Q: What does DFT-r2SCAN give for 3C-SiC:In (F-43m, [In] = 1.5×10²¹ cm⁻³, 3.12% of C sites) (neutral dopants on a regular lattice, r2SCAN cell of the dopant-free crystal, SOC off) (remark: not checked against measurements)?
A: The calculated mean energy of the lowest minority-spin impurity band in the gap (above the valence band edge) is 1.55 eV, the calculated bottom of the lowest minority-spin impurity band in the gap (above the valence band edge) is 1.41 eV, the calculated top of the lowest minority-spin impurity band in the gap (above the valence band edge) is 1.88 eV, the filling of the lowest minority-spin impurity band in the gap is 99 %, the share on In of the lowest minority-spin impurity band in the gap is 30 % and the share on In's neighbors of the lowest minority-spin impurity band in the gap is 26 %.

Q: What does TASK on r2SCAN geometries give for GaN (hexagonal, P63mc) with 2.78% Si occupancy on the N site (1.2×10²¹ cm⁻³) (neutral dopants on a regular lattice, r2SCAN cell of the dopant-free crystal, SOC off) (remark: not checked against measurements; the valence band edge is ill-defined)?
A: The calculated mean energy of the lowest minority-spin impurity band in the gap (above the valence band edge) is 0.85 eV, the calculated bottom of the lowest minority-spin impurity band in the gap (above the valence band edge) is 0.65 eV, the calculated top of the lowest minority-spin impurity band in the gap (above the valence band edge) is 1.49 eV, the filling of the lowest minority-spin impurity band in the gap is 94 %, the share on Si of the lowest minority-spin impurity band in the gap is 22 % and the share on Si's neighbors of the lowest minority-spin impurity band in the gap is 29 %.

Task: estimate the LAK on r2SCAN geometries result for N-doped 4H-SiC (P6₃mc, 1.56% of Si sites substituted, 7.6×10²⁰ cm⁻³) (r2SCAN cell dimensions of the dopant-free crystal, periodic neutral dopants, k site 4-fold coordinated by C, local point group m, spin-orbit effects excluded) (remark: not checked against measurements; another form is close in energy, and other methods may prefer it; the valence band edge is ill-defined).
Answer: calculated mean energy of the lowest minority-spin impurity band in the gap (above the valence band edge) 0.32 eV, calculated bottom of the lowest minority-spin impurity band in the gap (above the valence band edge) 0.19 eV, calculated top of the lowest minority-spin impurity band in the gap (above the valence band edge) 0.50 eV, filling of the lowest minority-spin impurity band in the gap 100 %, share on N of the lowest minority-spin impurity band in the gap 21 % and share on N's neighbors of the lowest minority-spin impurity band in the gap 25 %

Task: estimate the TASK on r2SCAN geometries result for 4H-SiC (P63mc) with a substitutional In concentration of 1.3×10²¹/cm³ (2.78% of C lattice sites) (ordered array of neutral impurities on hexagonal (h) sites, 4 nearest-neighbor Si, pure host's r2SCAN lattice, local symmetry 3m, spin-orbit coupling neglected) (remark: not checked against measurements; another form is close in energy, and other methods may prefer it).
Answer: calculated mean energy of the lowest minority-spin impurity band in the gap (above the valence band edge) 1.35 eV, calculated bottom of the lowest minority-spin impurity band in the gap (above the valence band edge) 1.24 eV, calculated top of the lowest minority-spin impurity band in the gap (above the valence band edge) 1.43 eV, filling of the lowest minority-spin impurity band in the gap 100 %, share on In of the lowest minority-spin impurity band in the gap 32 % and share on In's neighbors of the lowest minority-spin impurity band in the gap 26 %

Q: What does TASK on r2SCAN geometries give for 3C-SiC (F-43m) at a substitutional Ga doping level of 7.6×10²⁰/cm³ (1.56% of C sites) (neutral dopants on a regular lattice, r2SCAN cell of the dopant-free crystal, SOC off) (remark: not checked against measurements)?
A: The calculated mean energy of the lowest minority-spin impurity band in the gap (above the valence band edge) is 1.05 eV, the calculated bottom of the lowest minority-spin impurity band in the gap (above the valence band edge) is 0.88 eV, the calculated top of the lowest minority-spin impurity band in the gap (above the valence band edge) is 1.51 eV, the filling of the lowest minority-spin impurity band in the gap is 96 %, the share on Ga of the lowest minority-spin impurity band in the gap is 32 % and the share on Ga's neighbors of the lowest minority-spin impurity band in the gap is 26 %.

Task: estimate the LAK on r2SCAN geometries result for 4H-SiC (P63mc) with Al on 6.25% of the C sites (3.0×10²¹ cm⁻³) (periodic array of neutral dopants, site beside 4 Si (hexagonal), at the undoped r2SCAN lattice, site symmetry 3m, no spin-orbit coupling) (remark: not checked against measurements; another form is close in energy, and other methods may prefer it).
Answer: calculated mean energy of the lowest minority-spin impurity band in the gap (above the valence band edge) 0.60 eV, calculated bottom of the lowest minority-spin impurity band in the gap (above the valence band edge) -0.04 eV, calculated top of the lowest minority-spin impurity band in the gap (above the valence band edge) 1.15 eV, filling of the lowest minority-spin impurity band in the gap 100 %, share on Al of the lowest minority-spin impurity band in the gap 20 % and share on Al's neighbors of the lowest minority-spin impurity band in the gap 35 %

Task: estimate the LAK on r2SCAN geometries result for heavily Si-doped GaN (P6₃mc) at a doping level of 6.1×10²⁰ cm⁻³ (1.39% of N replaced) (neutral dopants on a regular lattice, r2SCAN cell of the dopant-free crystal, SOC off) (remark: not checked against measurements; the valence band edge is ill-defined).
Answer: calculated mean energy of the lowest minority-spin impurity band in the gap (above the valence band edge) 0.70 eV, calculated bottom of the lowest minority-spin impurity band in the gap (above the valence band edge) 0.66 eV, calculated top of the lowest minority-spin impurity band in the gap (above the valence band edge) 0.72 eV, filling of the lowest minority-spin impurity band in the gap 100 %, share on Si of the lowest minority-spin impurity band in the gap 22 % and share on Si's neighbors of the lowest minority-spin impurity band in the gap 26 %

Q: What does DFT-r2SCAN give for 4H-SiC (P63mc) with a substitutional Ga concentration of 1.3×10²¹/cm³ (2.78% of C lattice sites) (ordered array of neutral impurities on hexagonal (h) sites, 4 nearest-neighbor Si, pure host's r2SCAN lattice, local symmetry 3m, spin-orbit coupling neglected) (remark: not checked against measurements; another form is close in energy, and other methods may prefer it; the valence band edge is ill-defined)?
A: The calculated mean energy of the lowest minority-spin impurity band in the gap (above the valence band edge) is 0.61 eV, the calculated bottom of the lowest minority-spin impurity band in the gap (above the valence band edge) is 0.46 eV, the calculated top of the lowest minority-spin impurity band in the gap (above the valence band edge) is 0.69 eV, the filling of the lowest minority-spin impurity band in the gap is 100 %, the share on Ga of the lowest minority-spin impurity band in the gap is 31 % and the share on Ga's neighbors of the lowest minority-spin impurity band in the gap is 27 %.